The Si-vacancy pair (Si_Al–v_O) in theta-Al2O3 (charge: 0 e, spin: 1/2, sites: Al (CN = 4, mean d(Al–O) = 1.77 Å) and O (CN = 3, mean d(O–Al) = 1.79 Å), approx. symmetry: C1) was studied in PBEsol on HSE06 geometries, where its total aluminum spin population equals 0.51 electrons, its total oxygen spin population equals 0.33 electrons and its total silicon spin population equals 0.16 electrons.

Within PBEsol on HSE06 geometries, the Ge-Sc pair (Ge_Al–Sc_Al) in AlN (q = 0, S = 1/2, approximately C1 symmetry) (remark: this charge is never the stable one) is found to have a total aluminum spin population of 0.18 electrons, a total germanium spin population of 0.22 electrons, a total nitrogen spin population of 0.43 electrons and a total scandium spin population of 0.18 electrons.